First-principles data

Q: What does RPBE//rev-vdW-DF2 give for the surface reaction CH3NH2* → CH3* + NH2* on the Si termination of TiSi(210) indexed with b < c < a (remark: not checked against measurements)?
A: The reaction energy (each species adsorbed separately) is 0.30 eV.

Task: estimate the rev-vdW-DF2 result for the reaction Rh(C2H4)2(acac)* + H* → Rh(C2H4)2* + Hacac* on Rh(111) (Hacac: acetylacetone (enol), acac: acetylacetonate) (remark: this method puts whole depositions too far uphill).
Answer: reaction energy (each species adsorbed separately) 0.11 eV

Q: What does optB88-vdW//r²SCAN+rVV10 give for the reaction O-H* + RuCpEt(CO)2 → O-Ru(C5H5)(CO)2* + C2H6 (RuCpEt(CO)2 = dicarbonyl(cyclopentadienyl)(ethyl)ruthenium) on model SiOCH: methylated a-SiO2, 2.8 Si-CH3 nm⁻², 1.4 OH nm⁻² (1.45 nm² cell) (remark: not checked against measurements; one patch of a glass that a learned potential made; the slab may have a lower form)?
A: The reaction energy (from the separated reactants to the adsorbed products) is -1.13 eV, the reaction energy (from the separated reactants to the separated products) is -0.67 eV and the desorption energy of the gaseous product is 0.46 eV.

Q: What does rev-vdW-DF2 give for the dissociation of Mo(HN(CH3)2)(NH2)* into Mo(NH2)* and HN(CH3)2* on Mo/N-terminated β-Mo2N(001) (remark: this method puts whole depositions too far uphill)?
A: The reaction energy (each species adsorbed separately) is 0.08 eV.